First-principles data

We ran PBEsol on Rb2AuF in R-3m, No. 166 and found that its elastic Debye temperature is 128.2 K. When Ge2BO3Br in P321 is calculated with PBEsol, the elastic Debye temperature is 296.2 K. We ran r2SCAN on TiRhSi in Pnma, No. 62 and found that its elastic Debye temperature is 518.3 K. We ran PBEsol on NiCuSb2 in P-3m1, No. 164 and found that its elastic Debye temperature is 290.9 K. When Nb4Ir4Ga2BiSb in I-4, No. 82 is calculated with PBEsol, the elastic Debye temperature is 306.0 K. When HfTiCN in Pmn21, No. 31 is calculated with PBEsol, the elastic Debye temperature is 599.1 K. When KGaPH in P3m1, No. 156 is calculated with LDA, the elastic Debye temperature is 374.4 K. When TaZrV2N4 in Pmm2, No. 25 is calculated with PBEsol, the elastic Debye temperature is 723.1 K. When MgPt2Ga in I4/mmm is calculated with PBEsol, the elastic Debye temperature is 289.2 K. When CoFeSb in P4/nmm, No. 129 is calculated with PBEsol, the elastic Debye temperature is 328.8 K. We ran PBEsol on Hf2PdN in R3m and found that its elastic Debye temperature is 323.4 K. When Na2AgAuF4 in Pm, No. 6 is calculated with PET-MAD-S 1.6 (machine-learned potential), the elastic Debye temperature is 198.0 K. When BaZnF5 in C2/c, No. 15 is calculated with PBEsol, the elastic Debye temperature is 252.6 K. We ran PBEsol on CsRb2K2H5 in C2/m, No. 12 and found that its elastic Debye temperature is 212.7 K. When KRb2Cu3As2 in R-3m, No. 166 is calculated with HISS, the elastic Debye temperature is 148.6 K. We ran PBEsol on Cs5AuBr4 in I4/mmm, No. 139 and found that its elastic Debye temperature is 105.0 K. When chalcopyrite InGaSb2 is calculated with PBEsol, the elastic Debye temperature is 221.2 K. We ran PBEsol on CdAlPSe in R3m and found that its elastic Debye temperature is 296.0 K. We ran PBEsol on Ag2CdZrTe4 in I-42m, No. 121 and found that its elastic Debye temperature is 115.3 K. When Li3Y6Al2In in Immm is calculated with PBEsol, the elastic Debye temperature is 322.9 K. When BaMg2Sb2O8 in R-3, No. 148 is calculated with PBEsol, the elastic Debye temperature is 343.7 K. When K3AuI2 in I4/mmm, No. 139 is calculated with HSE06, the elastic Debye temperature is 119.3 K. We ran PBEsol on ScPd2Cu in P4/mmm, No. 123 and found that its elastic Debye temperature is 361.2 K. When NiRhAl2 in P3m1, No. 156 is calculated with PBEsol, the elastic Debye temperature is 433.8 K. We ran HSE06 on BaRh in P63/mmc, No. 194 and found that its elastic Debye temperature is 166.8 K. We ran EAM (force field) on Pd4Pt4Ag in I4/mmm, No. 139 and found that its elastic Debye temperature is 260.8 K. When NaBe4As3 in R-3m, No. 166 is calculated with PBEsol, the elastic Debye temperature is 440.4 K. When MgY2Zn in Fm-3m is calculated with PBEsol, the elastic Debye temperature is 273.2 K. When Ca3EuSn8 in P-3m1, No. 164 is calculated with PET-OMat-S (machine-learned potential), the elastic Debye temperature is 173.1 K. When SrAgP in P-6m2, No. 187 is calculated with PBEsol, the elastic Debye temperature is 297.3 K. When SrBi2S4 in Cmcm, No. 63 is calculated with PBEsol, the elastic Debye temperature is 234.2 K. We ran SevenNet-0 (machine-learned potential) on Rb2LaYO4 in P2/m, No. 10 and found that its elastic Debye temperature is 323.8 K.